First-principles data

Task: estimate the r²SCAN-D4/SMD//B3LYP-D4 result for the aqueous cleavage of the Si-Si bond of SiH(OSiH3)2-SiH3 (a cluster model of silicon's native oxide) by HF (3 further explicit waters, etchant at 1 mol/L, associative path) (remark: this method missed its lab check).
Answer: Gibbs energy of activation at 25 °C taken as the largest increase from the reactants or any preceding minimum 83.9 kJ mol⁻¹ and lg(k/s⁻¹) per bond from Eyring theory at 25 °C and c(etchant) = 1 mol/L -1.9